Calculated properties

parallel bilayer of CdI2-type CaCl2 on InSe sliding from AbbA BcA to AbbA CaB stacking, atomic planes listed from the bottom, A/B/C for anions, layers strained to share one in-plane unit cell by optB86b-vdW (remark: not checked against measurements; sensitive to the choice of valence shells) → interlayer binding energy (in AbbA CaB stacking) 15.39 meV/Å², sliding barrier (out of AbbA CaB stacking) 19.80 meV per unit cell, sliding barrier per area (out of AbbA CaB stacking) 1.404 meV/Å², sliding barrier (out of AbbA BcA stacking) 13.81 meV per unit cell, peak interlayer shear stress (out of AbbA CaB stacking) 298 MPa